## CaYHg2 (space group Fm-3m)
r²SCAN results
ξ0 (clean limit, r2SCAN): 3223 nm
London magnetic penetration depth of the defect-free crystal from r2SCAN: 43 nm
twice the first moment of the Eliashberg function α²F(ω): 46 meV²
ω_log (r2SCAN): 7.8 meV